First-principles data

[r2SCAN with spin–orbit coupling] HfZrN2I2 (space group Pmm2): energy separation of the spin-split valence bands = 0.00 meV, spin-splitting coefficient αVB = 0.06 eV Å, conduction-band spin splitting = 0.00 meV, conduction-band spin-splitting coefficient α = 0.07 eV Å
[r2SCAN with spin–orbit coupling] C10H14N2O2S (space group P-1): energy separation of the spin-split valence bands = 0.00 meV, spin-splitting coefficient αVB = 0.00 eV Å, conduction-band spin splitting = 0.00 meV, conduction-band spin-splitting coefficient α = 0.00 eV Å
[r2SCAN] CoNi6Rh2 (space group C2/m): electron occupation of the 3d subshell per cobalt atom = 7.7, centroid of the occupied Co 3d PDOS (EF = 0) = -2.97 eV, electron occupation of the 3d subshell per nickel atom = 8.8, centroid of the occupied Ni 3d PDOS (EF = 0) = -2.30 eV, electron occupation of the 4d subshell per rhodium atom = 8.3, centroid of the occupied Rh 4d PDOS (EF = 0) = -3.13 eV
[r2SCAN] TiVCr (space group Imma): magnitude of e²qQ/h at the V site = 1.15 MHz, max. NQR freq. (V) = 0.236 MHz, chromium electric field gradient (Vzz) = 2.19 ×10²¹ V/m², EFG asymmetry (Cr) = 0.52, magnitude of e²qQ/h at the Cr site = 7.95 MHz, max. NQR freq. (Cr) = 4.15 MHz
[r2SCAN+rVV10] AuSnTe (space group Pca21): PDOS(EF) of gold 5d orbitals per eV per atom of Au = 0.20, PDOS(EF) of tin 5s orbitals per eV per atom of Sn = 0.17, PDOS(EF) of tin 5p orbitals per eV per atom of Sn = 0.32, PDOS(EF) of tellurium 5s orbitals per eV per atom of Te = 0.028, PDOS(EF) of tellurium 5p orbitals per eV per atom of Te = 0.58
[r2SCAN] Mg3AuBi (space group P2_1/m): reflectivity for light of wavelength 450 nm = 63 %, reflectivity for light of wavelength 550 nm = 58 %, reflectivity for light of wavelength 633 nm = 56 %, reflectivity for light of wavelength 650 nm = 56 %
[r2SCAN] PuIrIn5 (space group P4/mmm): formation enthalpy = -0.45 eV/atom
[r2SCAN] Ti8FeCu3 (space group P4/mmm): ⟨V_Bader⟩(Ti) = 13.1 Å^3, ⟨V_Bader⟩(Fe) = 17.4 Å^3, ⟨V_Bader⟩(Cu) = 18.1 Å^3
[r2SCAN+U] CrP4O12 (space group C2/c): c-axis hole mass mh,c = 1.4 m0, hole effective mass along b = 17 m0, mh* (⊥ bc plane) = 24 m0
[r2SCAN] SrPtAl9 (space group P6_3/mmc): real part of the dielectric function at 633 nm = -8.2, dielectric loss factor ε″ at 633 nm wavelength = 38
[r2SCAN] Ba2Cu4SnSb3 (space group P-4m2): bare intraband plasma frequency ħω_p = 2.97 eV, lowest unscreened intraband plasma energy over electric-field directions = 2.07 eV, first (lowest) plasmon energy = 12.14 eV, solar energy absorption of an opaque layer = 49 %, visible transmittance T_vis at a film thickness of 10 nm = 37 %, spectral width of the indefinite-permittivity range = 0.00 eV
[r2SCAN] Na4BiSc3S8 (space group R-3m): volume = 21.1 Å3/atom
[r2SCAN] Ni5CoSe8 (space group F-43m): magnetic moment = 0.02 μB/atom
[r2SCAN] Sc2WO6 (space group P321): bulk-to-shear modulus ratio = 2.30, longitudinal acoustic velocity = 6.81 km s⁻¹, transverse speed of sound = 3.57 km s⁻¹, mean sound speed = 4.00 km s⁻¹, θ_Debye = 524 K, κL,min = 1.5 W/mK
[r2SCAN] BaSc3(BO3)4 (space group R32): G = 49.2 GPa, Young's modulus E = 132 GPa, Poisson's coefficient ν = 0.34, mass density = 3.62 g cm⁻³, bulk modulus = 123 GPa, universal anisotropy index A^U = 1.4
[r2SCAN] Rb2TiF6 (space group P6_3mc): valence-band hole effective mass within the ab plane = 28 m0, c-axis hole mass mh,c = 38 m0
[r2SCAN] Cs2TlZrOF5 (space group I4mm): ΔE_hull = 27 meV per atom, cohesive energy (E_coh) = 4.78 eV/atom, mass density = 5.22 g cm⁻³, formation energy per atom including spin-orbit coupling = -3.128 eV/atom
[r2SCAN] Zr2Cu7 (space group C2/m): interband contribution to ε2 at 0.5 eV = 80, interband contribution to ε2 at 0.75 eV = 52, interband contribution to ε2 at 1 eV = 45, interband contribution to ε2 at 1.25 eV = 45, interband contribution to ε2 at 1.5 eV = 30, interband contribution to ε2 at 2 eV = 17
[r2SCAN+rVV10] Tl3Pb2UTe6 (space group C2/m): magnetic moment = 0.00 μB/atom
[r2SCAN+rVV10] Cs3BaGe2Br9 (space group P-3m1): barium electric field gradient (Vzz) = -3.73 ×10²¹ V/m², EFG asymmetry (Ba) = 0.00, magnitude of e²qQ/h at the Ba site = 21.3 MHz, max. NQR freq. (Ba) = 10.6 MHz, germanium electric field gradient (Vzz) = -0.094 ×10²¹ V/m², EFG asymmetry (Ge) = 0.00
[r2SCAN+rVV10] ordered K1.5Li0.5PuS3 (space group C2/m): n-type DOS effective mass = 11 m0, conduction-band effective DOS at 300 K = 9e+20 cm⁻³, energy distance to the next-lowest conduction band with the same spin orientation = 0.03 eV, absolute energy difference between the majority- and minority-spin conduction band edges = 1.30 eV, valence-band hole effective mass = 1.9 m0, effective hole mass for density of states calculations = 2.0 m0
[r2SCAN] CuPO4 (space group P2_1/c): n-type DOS effective mass = 5.2 m0, conduction-band effective DOS at 300 K = 3e+20 cm⁻³, energy difference between the first and second conduction bands = 0.27 eV, valence-band hole effective mass = 2.8 m0, effective hole mass for density of states calculations = 2.9 m0, VB effective density of states at 300 K = 1.3e+20 cm⁻³
[r2SCAN] Cs3SrAg2(SCN)7 (space group I-42m): valence-band hole effective mass within the ab plane = 4.3 m0
[r2SCAN] CrRu2 (space group Cm): plasma frequency = 3.10 eV, Fermi velocity vF (rms) = 2.44 ×10⁵ m/s, figure of merit ρ0λ = 13.8 ×10⁻¹⁶ Ω m², lowest Drude plasma frequency = 2.46 eV, largest principal plasma frequency = 3.76 eV, product of bulk resistivity and mean free path (ρ0λ) along the optimal axis = 9.35 ×10⁻¹⁶ Ω m²
[r2SCAN] SrLaCuSbO6 (space group Pc): shortest Sb–O distance = 1.96 Å, shortest Cu–O distance = 1.97 Å, shortest La–O distance = 2.39 Å, shortest Sr–O distance = 2.46 Å
[r2SCAN+rVV10] MnInZrTe3 (space group Cmcm): magnetic moment = 0.00 μB/atom
[r2SCAN] CaMg14Ti (space group P-6m2): electron occupation of the 3d subshell per titanium atom = 3.3, centroid of the occupied Ti 3d PDOS (EF = 0) = -0.79 eV
[HSE06] CuIr2O6 (space group P321): calculated electronic band gap = 0.00 eV
[r2SCAN+rVV10] PdZrSe2 (space group P2_1/c): mh* (8° from c*) = 0.34 m0, hole effective mass mh* at 8° from [100] = 0.85 m0, hole effective mass along b = 2.5 m0
[r2SCAN] La2Rh3ZnGa4 (space group P-4m2): real part of the dielectric function at 633 nm = -4.5, dielectric loss factor ε″ at 633 nm wavelength = 18
[r2SCAN] Ca2YSnN (space group P4/mmm): calcium electric field gradient (Vzz) = -7.28 ×10²¹ V/m², EFG asymmetry (Ca) = 0.04, magnitude of e²qQ/h at the Ca site = 7.18 MHz, max. NQR freq. (Ca) = 1.54 MHz, yttrium electric field gradient (Vzz) = -20.3 ×10²¹ V/m², EFG asymmetry (Y) = 0.00
[r2SCAN] BaZn11Al (space group C2/m): formation enthalpy = -0.11 eV/atom